Formula	Symmetry	Case	measured	Theory	Remark	Result
MgZn₂O₃	Pmn2₁	-	-	GGA-PBEsol	-	wavenumber of the lowest-lying optical phonon at the Brillouin zone centre (negative if imaginary) 67.14 cm^-1; isotropic average of the lattice thermal conductivity tensor at 300 K 25.02 W/(m·K); orientation-averaged phonon thermal conductivity at 300 K for isotopically pure material 26.62 W/(m·K)
TiRh₂	Cmmm	-	-	GGA-PBEsol	-	wavenumber of the lowest-lying optical phonon at the Brillouin zone centre (negative if imaginary) 105.9 cm^-1
Ba₄PBiO	I4mm	shear strain of +2.25% between the [100] and [001] directions	-	r²SCAN	-	strain energy 0.911 meV/atom; shear stress τ 0.368 GPa
Sn₃Si₂Ge	Imm2	under biaxial strain of -1% in the (001) plane	-	DFT-LDA	without LO-TO splitting	maximum zone-center phonon frequency (no LO-TO splitting) 395 cm^-1
SrPd₄In	F-43m	-	-	rSCAN	-	D(E) averaged from about 0.2 eV below to about 0.2 eV above E_F 0.415 states/eV per atom
Cs₂Li₂OIBr	I4mm	-	-	r²SCAN+D3(BJ)-ATM	-	wavenumber of the lowest-lying optical phonon at the Brillouin zone centre (negative if imaginary) -296.4 cm^-1; relative permittivity ε_r (electronic contribution, averaged over directions) 3.386; polarization-averaged long-wavelength refractive index 1.840; signed birefringence (n_ε − n_ω) 0.090
TiP-type molybdenum monocarbide	-	P = 12 GPa	MoC (NaCl type, Fm-3m) at ambient pressure: band gap = 0 eV (a metal, no gap)	HSE	-	calculated band gap 0.00 eV
ZrNi₄Ga	F-43m	-	-	HSE	-	D(E) averaged from about 0.2 eV below to about 0.2 eV above E_F 0.530 states/eV per atom
CdBi₂Te₂Se₂	C2	-	-	DFT-LDA	-	volume per atom 29.8 Å³ per atom
ordered ZnSn₀.₅Si₀.₅Sb₀.₅As₁.₅	P1	-	-	r²SCAN	-	density 5.228 g/cm³; mean nearest-neighbour distance 2.455 Å; unit-cell parameter a 5.844 Å; unit-cell parameter b 5.855 Å; unit-cell parameter c 7.093 Å; average of the 4 shortest interatomic distances from the Sb site 2.642 Å
ordered Mg₀.₅Hg₀.₅Se₀.₇₅Te₀.₂₅	R3m	under biaxial strain of +2% in the (11-20) plane	-	r²SCAN	-	volume per atom 30.2 Å³ per atom
Pd₄CuSi₃	P4/mmm	-	-	HSE	-	calculated band gap 0.00 eV
MgThBr₆	C2/m	-	-	PET-MAD-S 1.6+D3(BJ) (machine-learned potential)	-	E_form -2.03 eV per atom
SnSi₂	I4₁/amd	-	-	GGA-PBEsol	-	wavenumber of the lowest-lying optical phonon at the Brillouin zone centre (negative if imaginary) 66.75 cm^-1; isotropic average of the lattice thermal conductivity tensor at 300 K 37.79 W/(m·K); lattice thermal conductivity perpendicular to the c axis at 300 K 43.01 W/(m·K); c-axis component of the lattice thermal conductivity tensor at 300 K 27.33 W/(m·K); orientation-averaged phonon thermal conductivity at 300 K for isotopically pure material 42.41 W/(m·K)
ordered In₀.₂₅Ga₀.₇₅As₀.₅Sb₀.₅	Amm2	-	-	MS0	-	E_form -0.19 eV per atom
CaPtP	P-6m2	-	-	OFR2	-	E_form -1.16 eV per atom
LiZr₃	P6₃/mmc	-	-	HSE	-	volume per atom 21.3 Å³ per atom
ordered K₀.₂₅Na₀.₂₅Li₀.₅BeP	C2/m	-	-	HSE	-	mean separation ⟨d⟩ between sodium and its 12 closest neighbors 3.240 Å; mean separation ⟨d⟩ between potassium and its 12 closest neighbors 3.253 Å
delafossite ScCuO2	R-3m	-	-	revTPSS	doubtful: it includes the strain energy of another functional's geometry	E_form -2.31 eV per atom
K₃Ta₂BiO₉	P-3m1	under biaxial strain of +1.5% in the (0001) plane	-	r²SCAN	without LO-TO splitting	maximum zone-center phonon frequency (no LO-TO splitting) 856 cm^-1
ZrGeO4	Cmmm	+3% biaxial strain in the (001) plane	-	WC	-	strain energy 21.48 meV/atom; mean in-plane normal stress in the tension-positive convention 10.01 GPa
ordered Ga₀.₅Al₀.₅BN₂	R3m	P = 6 GPa	-	r²SCAN	-	wavenumber of the lowest-lying optical phonon at the Brillouin zone centre (negative if imaginary) 130.4 cm^-1; isotropic average of the lattice thermal conductivity tensor at 300 K 33.05 W/(m·K); lattice thermal conductivity perpendicular to the c axis at 300 K 38.90 W/(m·K); orientation-averaged phonon thermal conductivity at 300 K for isotopically pure material 34.28 W/(m·K)
InAgSe2	P2/m	on the lattice of YAgSe2	-	r²SCAN	-	mean nearest-neighbour distance 2.641 Å; average of the 6 shortest interatomic distances from the In site 2.829 Å
Rb2NaZnF6	I4/mmm	on the lattice of K2NaZnF6	-	GGA-PBEsol	-	wavenumber of the lowest-lying optical phonon at the Brillouin zone centre (negative if imaginary) 87.71 cm^-1